A sheet of platinum disulfide in P-3m1, #164 (2-layer slab) was studied in MS2, where its electron affinity (EA) equals 4.68 eV. Within GGA-PBEsol, the YSc₂AlN₄(010) surface in C2/m, #12 (8.0 Å thick layer) is found to have an electron affinity (EA) of 2.51 eV. Within BLYP, the LaAsO₃(001) surface in P2₁/m, #11 (18.2 Å thick layer) is found to have an electron affinity (EA) of 1.93 eV. A sheet of BiSb3Te6 in Cm (2 layers) was studied in PBE+D3(BJ), where its electron affinity (EA) equals 4.33 eV.